With r²SCAN, we obtain for Rb2PtSe2 (Immm) (+1.2% biaxial strain in the (100) plane) a longest distance from Pt to its first shell of neighbours of 2.498 Å and a strain normal to the (100) plane of -0.386 %.

With r2SCAN+D3(BJ), we obtain for ordered PtS0.5Se1.5 (Cm) (at 6 GPa) a longest distance from Pt to its first shell of neighbours of 2.500 Å and a change in volume of -11.33 %.

With r²SCAN, we obtain for Ta2PtPd (Cmmm) (+1% biaxial strain in the (001) plane) a longest distance from Pt to its first shell of neighbours of 2.868 Å and a strain normal to the (001) plane of -0.583 %.

With r²SCAN, we obtain for intermetallic RhPt5 (C2/m) (uniaxial [100] strain of +2.4%) a longest distance from Pt to its first shell of neighbours of 2.838 Å and a mean transverse strain of -0.891 %.

Calculations on Pt3TeS5 (Cm) (uniaxial [010] strain of -1.5%) with r2SCAN+D3(BJ) yield a longest distance from Pt to its first shell of neighbours of 2.639 Å and a mean transverse strain of 0.935 %.

Calculations on Na2PtSe2 (Cmc21) (+1.2% uniaxial strain along [010]) with HSE06 yield a longest distance from Pt to its first shell of neighbours of 2.472 Å and a mean transverse strain of -0.374 %.

Calculations on the strontium hafnium platinum oxide Sr2HfPtO6 (C2/m) (biaxial ε_∥ = +1.5%, (001) plane) with r²SCAN yield a longest distance from Pt to its first shell of neighbours of 2.016 Å and a strain normal to the (001) plane of -1.428 %.

Calculations on intermetallic NbNiPt (C2/c) (biaxial ε_∥ = +1.5%, (001) plane) with r²SCAN yield a longest distance from Pt to its first shell of neighbours of 2.813 Å and a strain normal to the (001) plane of -1.098 %.

Calculations on Pt2P3N (P21) (uniaxial [010] strain of -4.5%) with r²SCAN yield a longest distance from Pt to its first shell of neighbours of 2.434 Å and a mean transverse strain of 1.046 %.

Calculations on intermetallic TaPt2 (Immm) with r²SCAN yield a longest distance from Pt to its first shell of neighbours of 2.873 Å.

With r²SCAN, we obtain for PtNiGeSi (Pmm2) a longest distance from Pt to its first shell of neighbours of 2.865 Å.

With r²SCAN, we obtain for ZrSc2Pt3Pd3In3 (Imm2) (biaxial ε_∥ = +1%, (100) plane) a longest distance from Pt to its first shell of neighbours of 2.888 Å and a strain normal to the (100) plane of -0.991 %.

Calculations on the calcium platinum germanide CaPtGe (Imm2) with r²SCAN yield a longest distance from Pt to its first shell of neighbours of 2.563 Å.

Calculations on Pt4AgTiCu4 (Pmmm) (at 20 GPa) with r²SCAN yield a longest distance from Pt to its first shell of neighbours of 2.806 Å and a change in volume of -8.069 %.

With r²SCAN, we obtain for intermetallic Nb4Mo3Pt (Pmmm) (biaxial ε_∥ = +4.5%, (001) plane) a longest distance from Pt to its first shell of neighbours of 3.407 Å and a strain normal to the (001) plane of -4.436 %.

With r²SCAN, we obtain for MnP-type PtGe (biaxial ε_∥ = +1.5%, (001) plane) a longest distance from Pt to its first shell of neighbours of 3.010 Å and a strain normal to the (001) plane of -1.502 %.